{"formula": "amorphous SiO2 surface with an OH density of 4.1 nm⁻²", "case": "RuO4 adsorbed on a full inhibitor layer of pivalic acid (bound by tBuCOOH + OH* → C5H9O2* + H2O; 2.8 per nm²), less one molecule per cell,, 1.45 nm² surface unit cell, gas-phase pressure of 10 Pa", "xc": "transition-state theory on optB88-vdW//r2SCAN+rVV10", "remark": "not checked against measurements; one patch of a glass that a learned potential made; the slab has a lower form; with estimated vibrations", "log10 of the equilibrium fractional coverage by the intact molecule, ignoring reactions (250 °C)": -5.9}
{"formula": "Cu2O(100) with 5.6 bridging OH per nm² (a model of copper's native oxide)", "case": "tricarbonyl(trimethylenemethane)ruthenium adsorbed on a full inhibitor layer of butanethiol (bound by BuSH + OH* → C4H9S* + H2O; 5.6 per nm²), less one molecule per cell,, 1.43 nm² cell, gas at 10 Pa", "xc": "transition-state theory on r2SCAN+rVV10", "remark": "not checked against measurements; with estimated vibrations", "log10 of the equilibrium fractional coverage by the intact molecule, ignoring reactions (250 °C)": -9.2}
{"formula": "pristine Cu(111)", "case": "HfCl4 adsorbed on a full inhibitor layer of butanethiol (bound by BuSH → C4H9S* + ½ H2; 6.1 per nm²), less one molecule per cell,, 1.48 nm² surface unit cell, gas-phase pressure of 10 Pa", "xc": "transition-state theory on optB88-vdW//r2SCAN+rVV10", "remark": "not checked against measurements; with estimated vibrations", "log10 of the equilibrium fractional coverage by the intact molecule, ignoring reactions (250 °C)": -6.8}
{"formula": "clean (100) surface of TiN", "case": "butanethiol adsorbed, 1.16 nm² surface unit cell, gas-phase pressure of 10 Pa", "xc": "transition-state theory on rev-vdW-DF2//r2SCAN+rVV10", "remark": "not checked against measurements", "log10 of the equilibrium fractional coverage by the intact molecule, ignoring reactions (250 °C)": -5.2}
{"formula": "amorphous Si3N4 with 4.3 NH2 and 4.3 NH per nm²", "case": "bis(ethylcyclopentadienyl)ruthenium adsorbed on a full inhibitor layer of pivalic acid (bound by tBuCOOH + NH2* → C5H9O2* + NH3; 3.4 per nm²), 1.16 nm² cell, gas at 10 Pa", "xc": "transition-state theory on r2SCAN+rVV10", "remark": "not checked against measurements; one patch of a glass that a learned potential made; the slab has a lower form; with estimated vibrations", "log10 of the equilibrium fractional coverage by the intact molecule, ignoring reactions (250 °C)": -9.1}
{"formula": "pristine W(110)", "case": "bis(ethylcyclopentadienyl)ruthenium adsorbed on a full inhibitor layer of acetic acid (bound by AcOH → C2H3O2* + ½ H2; 7.4 per nm²), less one molecule per cell,, 1.48 nm² surface unit cell, gas-phase pressure of 10 Pa", "xc": "transition-state theory on optB88-vdW//r2SCAN+rVV10", "remark": "not checked against measurements; with estimated vibrations", "log10 of the equilibrium fractional coverage by the intact molecule, ignoring reactions (250 °C)": -10.0}
{"formula": "amorphous Al2O3 surface with an OH density of 7.2 nm⁻²", "case": "HfCl4 adsorbed on a full inhibitor layer of acetic acid (bound by AcOH + OH* → C2H3O2* + H2O; 5.4 per nm²), less one molecule per cell,, 1.11 nm² surface unit cell, gas-phase pressure of 10 Pa", "xc": "transition-state theory on r2SCAN+rVV10", "remark": "not checked against measurements; one patch of a glass that a learned potential made; the reference layer relaxed to a lower form; the slab has a lower form; with estimated vibrations", "log10 of the equilibrium fractional coverage by the intact molecule, ignoring reactions (250 °C)": 0.0}
{"formula": "pristine Co(0001)", "case": "tetrakis(dimethylamido)hafnium adsorbed on a full inhibitor layer of (dimethylamino)trimethylsilane (bound by SiMe3(NMe2) → SiC5H14N* + ½ H2; 2.0 per nm²), 1.47 nm² surface unit cell, gas-phase pressure of 10 Pa", "xc": "transition-state theory on optB88-vdW//r2SCAN+rVV10", "remark": "not checked against measurements; with estimated vibrations", "log10 of the equilibrium fractional coverage by the intact molecule, ignoring reactions (250 °C)": -5.5}
{"formula": "pristine Ru(0001)", "case": "(ethylcyclopentadienyl)(pyrrolyl)ruthenium adsorbed on a full inhibitor layer of aniline (bound by aniline → C6H6N* + ½ H2; 1.9 per nm²), 1.57 nm² surface unit cell, gas-phase pressure of 10 Pa", "xc": "transition-state theory on rev-vdW-DF2//r2SCAN+rVV10", "remark": "not checked against measurements; the inhibitors move aside, over an unknown barrier; with estimated vibrations", "log10 of the equilibrium fractional coverage by the intact molecule, ignoring reactions (250 °C)": 0.0}
{"formula": "Si(100)-(2×1), with one Cl on each dimer atom", "case": "SiCl4 adsorbed, 1.18 nm² cell, gas at 10 Pa", "xc": "transition-state theory on optB88-vdW//r2SCAN+rVV10", "remark": "not checked against measurements", "log10 of the equilibrium fractional coverage by the intact molecule, ignoring reactions (250 °C)": -8.7}
{"formula": "amorphous HfO2 with 6.7 OH per nm²", "case": "HfCl4 adsorbed on a full inhibitor layer of CF3COOH (bound by CF3COOH + OH* → C2O2F3* + H2O; 4.2 per nm²), less one molecule per cell,, 1.19 nm² cell, gas at 10 Pa", "xc": "transition-state theory on r2SCAN+rVV10", "remark": "not checked against measurements; one patch of a glass that a learned potential made; with estimated vibrations", "log10 of the equilibrium fractional coverage by the intact molecule, ignoring reactions (250 °C)": -6.4}
{"formula": "a-Si2N2O surface with 1.7 NH2 nm⁻², 3.4 OH nm⁻² and 3.4 NH nm⁻²", "case": "MoCl5 adsorbed on a full inhibitor layer of (dimethylamino)trimethylsilane (bound by SiMe3(NMe2) + H* → SiC3H9* + C2H7N; 2.5 per nm²), 1.18 nm² surface unit cell, gas-phase pressure of 10 Pa", "xc": "transition-state theory on r2SCAN+rVV10", "remark": "not checked against measurements; one patch of a glass that a learned potential made; the slab has a lower form; with estimated vibrations", "log10 of the equilibrium fractional coverage by the intact molecule, ignoring reactions (400 °C)": -9.2}